At the MACE-MPA-0 (machine-learned potential) level, Ge substituting for Sb (11-fold site) in Li2Sb (space group P-62c) (1 in 12) shows an energy of substitution of 0.96 eV.
According to PBEsol, substitutional Y on the Sr site (Y$_{Sr}$) in cubic SrAg$_{5}$ (space group F$\bar{4}$3m, cubic) (on 1 of 4 sublattice sites) has an energy of substitution of -0.19 eV.
According to MS-B86bl, substitutional Li on the Ga site (Li$_{Ga}$) in tetragonal AgGaTe$_{2}$ (silver gallium telluride) (space group I$\bar{4}$2d, tetragonal) (on 1 of 8 sublattice sites) (remark: doubtful: it includes the strain energy of another functional's geometry) has an energy of substitution of 0.16 eV.
According to BEEF-vdW, Ir substituting for Co in TaNbCo (space group Fmmm) (1 in 12) has an energy of substitution of -0.56 eV.
At the r2SCAN level, Li substituting for Zn (site 1 of 5) in Mg3Zn5Se4Te4 (space group Pm) (1 in 10) shows an energy of substitution of -0.01 eV.
At the TPSS level, substitutional Se on the I site (Se$_{I}$) in rhombohedral Cs$_{2}$ScTlI$_{6}$ (space group R$\bar{3}$, rhombohedral) (on 1 of 18 sublattice sites) (remark: doubtful: it includes the strain energy of another functional's geometry) shows an energy of substitution of 1.47 eV.
At the r²SCAN+SOC level, substitutional Br on the S site (Br$_{S}$) in trigonal HfZrCS (space group P$\bar{3}$m1, trigonal) (on 1 of 8 sublattice sites) (remark: doubtful: it includes the strain energy of another functional's geometry) shows an energy of substitution of 2.39 eV.
At the HSE06 level, substitutional S on the Se site (S$_{Se}$) (5-fold site) in hexagonal La$_{4}$MnOSe$_{6}$ (space group P6$_{3}$mc, hexagonal) (on 1 of 12 sublattice sites) (remark: doubtful: it includes the strain energy of another functional's geometry) shows an energy of substitution of -0.14 eV.